Computed values

| Formula | Space group | Theory | Remark | Highest-frequency Γ mode without LO–TO splitting [cm^-1] |
|---|---|---|---|---|
| MgGa<sub>2</sub>SnN<sub>4</sub> | I-42m | r2SCAN+D3(BJ)-ATM | without LO-TO splitting | 673 |